At the PBEsol+DMFT level, IrPdHf2 (space group Fm-3m, cubic) shows a largest paramagnetic-state d-shell local moment at long times of 0.017 μB, a largest unscreened (instantaneous) d-shell local moment of 0.794 μB and a quasi-particle mass in units of the bare band mass of 1.005.